First-principles data

We ran vdW-DF on CuSbTi (space group P6₃/mmc, No. 194) (in the TiCuBi lattice) and found that its density of states within about 0.2 eV of the Fermi level is 0.808 states/eV per atom, its spin polarisation near the Fermi level is 20.38 % and its largest spin moment on one atom is 0.914 μB.
We ran GGA-PBE on AsGa₂N (space group R3m, No. 160) (+2.25% shear deformation between [112̄0] and [0001]) and found that its density of states within about 0.2 eV of the Fermi level is 0.142 states/eV per atom, its energy relative to the unstrained cell is 1.143 meV/atom and its shear stress is 0.935 GPa.
We ran GGA-PBEsol on TiPt3Si4 (space group Pm) (-2.25% biaxial strain in the (001) plane) (remark: doubtful: the average over energy may be far from the value at the Fermi level itself, and can even change the other way) and found that its density of states within about 0.2 eV of the Fermi level is 0.571 states/eV per atom.
We ran GGA-PBE on BiHgNSi (space group P3m1, No. 156) and found that its density of states within about 0.2 eV of the Fermi level is 0.169 states/eV per atom, its mean Fermi velocity is 3.073 10⁵ m/s, its shear modulus (Hill average) is 14.76 GPa, its Young's modulus (Hill average) is 40.36 GPa, its elastic constant C11 is 83.70 GPa and its elastic constant C12 is 38.87 GPa.